Simulation summary

ScInO3 [R-3, No. 148], neutral vacancy on the Sc sublattice, 40-atom cell, from the pure elements
functional: DFT-LDA
remark: doubtful: it includes the strain energy of another functional's geometry
defect formation enthalpy ΔHf: 14.53 eV

MoVS4 [P-3m1, No. 164], substitutional Al on the vanadium site, 25% Al
functional: DFT-LDA
DOS near EF (about ±0.4 eV): 0.343 states/eV per atom
spin polarisation near the Fermi level: -6.39 %
total spin magnetic moment of the cell: 1.315 μB
largest on-site spin moment: 0.415 μB

GaBP2 [R3m, No. 160]
functional: PET-OMat-S (machine-learned potential)
modulus of rigidity (Hill average): 71.37 GPa
polycrystalline Young's modulus (Hill): 174.3 GPa
elastic stiffness constant C11: 188.9 GPa
elastic stiffness constant C12: 47.49 GPa
elastic stiffness constant C13: 54.18 GPa
elastic stiffness constant C33: 260.8 GPa

ZrNi4Zn [F-43m], Ti substituting for Zr, 1 in 4
functional: GGA-PBE
remark: doubtful: it includes the strain energy of another functional's geometry
substitution energy: 0.68 eV

MgZn2Te3 [Pmm2], neutral Zn vacancy (site 2 of 3), 24-atom cell, from the pure elements
functional: r2SCAN+D3(BJ)-ATM
remark: doubtful: it includes the strain energy of another functional's geometry
defect formation enthalpy ΔHf: 3.03 eV

CdMg3S3Se [R3m, No. 160]
functional: GGA-PBEsol
E_f: -1.17 eV/atom

Cs2NiO2 [I4/mmm], (110) surface, 6.2 Å film
functional: GGA-PBEsol
surface energy γ: 0.14 J/m²

In2SeS [P-3m1, No. 164], sheet, 2 layers
functional: PBE+D3(BJ)
calculated minimum vertical band gap: 1.319 eV

ZrPtS2Te2 [Pm, No. 6], sheet, 1 layer
functional: DFT-LDA
remark: doubtful: it includes the strain energy of another functional's geometry
E_f: -0.72 eV/atom

K3Cl2Br [Immm, No. 71], (001) facet, 20.7 Å film
functional: PBE+D3(BJ)
EA: 0.68 eV

TiNbO4 [I-4m2, No. 119], (100) facet, 3.9 Å film
functional: GGA-PBE
surface energy γ: 0.49 J/m²

TiNbAlC [P-3m1, No. 164], neutral interstitial C, 32-atom cell
functional: r²SCAN
displacement d_max of the most displaced host atom: 0.117 Å

NdMn6Si5Ge [P6mm, No. 183]
functional: GGA-PBE
volume per atom: 13.6 Å^3/atom

InAlPAs [R3m, No. 160], (11-20) facet, 8.1 Å film
functional: WC
calculated minimum vertical band gap: 1.666 eV

La3Y3Nb2O14 [Pm, No. 6]
functional: SevenNet-0 (machine-learned potential)
bulk modulus K: 105 GPa

Ta2Br5Cl3 [Cm, No. 8]
functional: PET-OMat-S+D3(BJ) (machine-learned potential)
modulus of rigidity (Hill average): 8.54 GPa
polycrystalline Young's modulus (Hill): 21.87 GPa
highest Gamma-point phonon wavenumber of the calculated cell: 336.2 cm^-1

PbSnBr6 [R3, No. 146], sheet, 1 layer
functional: DFT-LDA
calculated E_gap: 1.52 eV

CsKH2F4 [I422], (100) surface, 8.9 Å film
functional: PBE+D3(BJ)
remark: doubtful: the cells may differ in a second way, such as a distortion that only some of them made, so their differences needn't come from the stated change
ionization potential (IP): 7.49 eV

ilmenite-type ZnSnO3 [R-3, No. 148]
functional: SevenNet-0 (machine-learned potential)
volume per atom: 11.9 Å^3/atom

In3Ga2AsSb4 [R3m, No. 160], (11-20) facet, 6.8 Å film
functional: PET-OMat-S (machine-learned potential)
surface energy γ: 0.39 J/m²

TiWGe2Si2 [F222, No. 22]
functional: GGA-PBEsol
volume per atom: 14.3 Å^3/atom

hexagonal InN, (11-20) facet, 7.1 Å film
functional: vdW-DF-cx
remark: doubtful: it includes the strain energy of another functional's geometry
surface energy γ: 1.55 J/m²

MgZn2S2Se [P3m1, No. 156], (11-20) facet, 7.9 Å film
functional: HSE06@PBE
EA: 3.37 eV

PbSn2O3 [P2_1/m, No. 11]
functional: HSE06@PBE
calculated E_gap: 1.18 eV

GaP [R-3m, No. 166]
functional: HSE
calculated largest gap near EF: 1.413 eV
calculated E_LUMO − E_HOMO: 1.413 eV
observed: GaP (phase not stated): band gap 2.25 eV (298 K, from conductivity slope or optical absorption edge, not stated which)

SnPb3O4 [I4mm, No. 107], sheet, 2 layers
functional: rev-vdW-DF2
remark: doubtful
EA: 3.43 eV

MgSc2S4 thiospinel
functional: MACE-MPA-0 (machine-learned potential)
E_f: -1.79 eV/atom

Ti2NO [R-3m], (11-20) surface, 4.5 Å film
functional: GGA-PBE
work function Φ: 3.23 eV

beta-NaBH4 [P4_2/nmc, No. 137], (001) facet, 8.7 Å film
functional: r²SCAN
calculated minimum vertical band gap: 6.551 eV

WSiC2 [R3m, No. 160], (11-20) facet, 6.2 Å film
functional: r²SCAN
ionization potential (IP): 4.74 eV

Si3CO8 [C2, No. 5]
functional: GGA-PBEsol
calculated largest gap near EF: 5.833 eV
calculated E_LUMO − E_HOMO: 5.833 eV

rutile-type IrO2
functional: DFT-LDA
E_f: -1.24 eV/atom
observed: formation enthalpy -241.5 kJ/mol, or -0.8343 eV/atom (298 K)